{"compound": "ordered Hf0.5Ti0.5O2", "space_group": "C2/m, #12", "system": "(110) facet, t_film = 3.6 Å", "method": "PBEsol", "mean nearest-neighbour distance [Å]": 1.875, "geometric slab thickness excluding atomic radii [Å]": 2.485, "shortest interatomic distance [Å]": 1.762}
{"compound": "Ga2Al2SiO8", "space_group": "C2/m, #12", "system": "(001) facet, t_film = 7.4 Å", "method": "PBEsol", "mean nearest-neighbour distance [Å]": 1.800, "geometric slab thickness excluding atomic radii [Å]": 6.807, "shortest interatomic distance [Å]": 1.747}
{"compound": "ordered In0.5Ga0.5N", "space_group": "Pmn21, #31", "system": "(100) facet, t_film = 5.0 Å", "method": "PBEsol", "mean nearest-neighbour distance [Å]": 1.937, "geometric slab thickness excluding atomic radii [Å]": 3.604, "shortest interatomic distance [Å]": 1.844}
{"compound": "ordered Sr0.5Ca0.5F2", "space_group": "R-3m, #166", "system": "(11-20) facet, t_film = 4.0 Å", "method": "PBEsol", "mean nearest-neighbour distance [Å]": 2.264, "geometric slab thickness excluding atomic radii [Å]": 2.175, "shortest interatomic distance [Å]": 2.221}
{"compound": "rock-salt LiCl", "space_group": "Fm-3m, #225", "system": "(110) facet, t_film = 8.9 Å", "method": "r2SCAN", "mean nearest-neighbour distance [Å]": 2.445, "geometric slab thickness excluding atomic radii [Å]": 7.258, "shortest interatomic distance [Å]": 2.372}
{"compound": "SnSiO4", "space_group": "Cmmm", "system": "(010) surface, 9.8 Å film", "method": "PBE", "mean nearest-neighbour distance [Å]": 1.864, "geometric slab thickness excluding atomic radii [Å]": 8.850, "shortest interatomic distance [Å]": 1.737}
{"compound": "TiSiC2", "space_group": "P63mc, #186", "system": "(11-20) facet, t_film = 8.1 Å", "method": "PBE", "mean nearest-neighbour distance [Å]": 1.889, "geometric slab thickness excluding atomic radii [Å]": 6.718, "shortest interatomic distance [Å]": 1.801}
{"compound": "orthorhombic GeS", "space_group": "Pnma", "system": "sheet, 1 layer", "method": "rev-vdW-DF2", "mean nearest-neighbour distance [Å]": 2.415, "thickness between the outermost atoms [Å]": 2.577, "a-axis lattice constant [Å]": 3.677, "unit-cell parameter b [Å]": 4.319}
{"compound": "CuGaS2", "space_group": "P3m1", "system": "(11-20) surface, 5.7 Å film", "method": "PBE", "mean nearest-neighbour distance [Å]": 2.248, "geometric slab thickness excluding atomic radii [Å]": 4.387, "shortest interatomic distance [Å]": 2.175}
{"compound": "LuCuNI", "space_group": "P3m1, #156", "system": "(11-20) facet, t_film = 5.6 Å", "method": "PBEsol", "mean nearest-neighbour distance [Å]": 2.099, "geometric slab thickness excluding atomic radii [Å]": 4.600, "shortest interatomic distance [Å]": 1.808}
{"compound": "BaFe2PAs", "space_group": "I4mm, #107", "system": "(100) facet, t_film = 5.8 Å", "method": "PBEsol", "remark": "doubtful", "mean nearest-neighbour distance [Å]": 2.406, "geometric slab thickness excluding atomic radii [Å]": 4.325, "shortest interatomic distance [Å]": 2.105}
{"compound": "fct FePt", "system": "(101) facet, t_film = 4.4 Å", "method": "PBEsol", "mean nearest-neighbour distance [Å]": 2.556, "geometric slab thickness excluding atomic radii [Å]": 2.426, "shortest interatomic distance [Å]": 2.556}
{"compound": "MgSnI6", "system": "two-dimensional crystal", "method": "PBE", "mean nearest-neighbour distance [Å]": 2.920, "thickness between the outermost atoms [Å]": 3.391, "a-axis lattice constant [Å]": 7.380, "average distance between I and its 2 nearest neighbours [Å]": 2.926}
{"compound": "CuCrF4", "space_group": "Cmmm, #65", "system": "(100) facet, t_film = 6.8 Å", "method": "PBE", "mean nearest-neighbour distance [Å]": 1.965, "geometric slab thickness excluding atomic radii [Å]": 6.204, "shortest interatomic distance [Å]": 1.916}
{"compound": "InLiO", "space_group": "P4/mmm, #123", "system": "(110) facet, t_film = 4.1 Å", "method": "LDA", "mean nearest-neighbour distance [Å]": 2.098, "geometric slab thickness excluding atomic radii [Å]": 2.333, "shortest interatomic distance [Å]": 2.040}
{"compound": "ordered Mg0.4Zn0.6Te", "space_group": "R3m, #160", "system": "(010) facet, t_film = 8.7 Å", "method": "PBEsol", "mean nearest-neighbour distance [Å]": 2.629, "geometric slab thickness excluding atomic radii [Å]": 7.411, "shortest interatomic distance [Å]": 2.559}